Formula	System	Method	Remark	Result
gaseous C6H5Cl	name: chlorobenzene	PBE0-D3(BJ)//ωB97X-D3(BJ)	not checked against measurements; the ion is at best metastable	adiabatic electron affinity with substantial bond lengthening in the anion -0.31 eV; vertical detachment energy of the anion (strongly elongated geometry) 2.47 eV
gaseous Y(EtCp)3	name: tris(ethylcyclopentadienyl)yttrium	r2SCAN-D4//ωB97X-D3(BJ)	not checked against measurements; more diffuse functions might bind the anion more	EA (adiabatic) 0.44 eV; VDE of the anion 0.37 eV